Calculations on Y2Sc4S9 (P-3c1) with r2SCAN yield an electric field gradient Vzz at Y of 1.68 ×10²¹ V/m² and an asymmetry parameter η of the Y EFG tensor of 0.00.